Simulation summary

With B3LYP-D4/C-PCM, we obtain for the first transition state in the aqueous cleavage of the Ge-N bond of Ge(OH)3-NHGe(OH)3 (a cluster model of the oxidised surface of a nitride of Ge) by acid hydrolysis with H3O⁺ (3 further explicit waters, etchant at 1 mol/L, associative path; at this point: Ge-O forms) a d(Ge–N) for the bond to the leaving group of 1.957 Å, an imag. freq. (abs. value) of 70 1/cm, a length of the forming Ge–O bond of 2.776 Å and a forming bond–leaving group bond angle of 168 degrees.

With ωB97X-D3(BJ), we obtain for gaseous Ge(NH2)3⁻ (singlet, anion of: triamidogermanium) a distance from central Ge to ligand N of 1.947 Å and an angle N-Ge-N of 95 degrees.

Calculations on the first intermediate in the aqueous cleavage of the Ge-N bond of Ge(OH)3-NHGe(OH)3 (a cluster model of the oxidised surface of a nitride of Ge) by F⁻ (3 further explicit waters, etchant at 1 mol/L, associative path; at this point: adduct) with B3LYP-D4/C-PCM yield a d(Ge–N) for the bond to the leaving group of 1.865 Å, a new-bond length d(Ge–F) of 1.911 Å and a ∠(new bond, bond to LG) of 89 degrees.

With PBE0-D3(BJ), we obtain for gaseous Ge(NEt2)2 a coordination bond length Ge-N, central atom to ligand of 1.846 Å, an IAO charge on the central Ge of 0.51 e and a q_Bader(Ge), central atom of 1.05 e.

With PBE0-D3(BJ), we obtain for gaseous Ge(NMe2) a coordination bond length Ge-N, central atom to ligand of 1.818 Å, an IAO charge on the central Ge of 0.18 e and a q_Bader(Ge), central atom of 0.49 e.

Calculations on the first transition state in the aqueous cleavage of the Ge-N bond of Ge(OH)3-NHGe(OH)3 (a cluster model of the oxidised surface of a nitride of Ge) by H3PO4 (3 further explicit waters, etchant at 1 mol/L, associative path; at this point: Ge-O forms) with B3LYP-D4/C-PCM yield a d(Ge–N) for the bond to the leaving group of 1.923 Å, an imag. freq. (abs. value) of 43 1/cm, a length of the forming Ge–O bond of 2.801 Å and a forming bond–leaving group bond angle of 74 degrees.

Calculations on gaseous Ge(nacnac)2 (nacnac: N,N'-dimethyl-2,4-pentanediiminato) with PBE0-D3(BJ) (remark: a ground state's spin is unsure) yield a coordination bond length Ge-N, central atom to ligand of 1.814 Å, an IAO charge on the central Ge of 1.36 e and a q_Bader(Ge), central atom of 2.24 e.

With B3LYP-D4/C-PCM, we obtain for the second transition state in the aqueous cleavage of the Ge-N bond of Ge(OH)3-NHGe(OH)3 (a cluster model of the oxidised surface of a nitride of Ge) by OH⁻ (3 further explicit waters, etchant at 1 mol/L, associative path; at this point: H transfer) a d(Ge–N) for the bond to the leaving group of 2.021 Å and an imag. freq. (abs. value) of 1009 1/cm.

With ωB97X-D3(BJ), we obtain for gaseous Ge(NH2)3⁺ (singlet, cation of: triamidogermanium) a distance from central Ge to ligand N of 1.742 Å and an angle N-Ge-N of 120 degrees.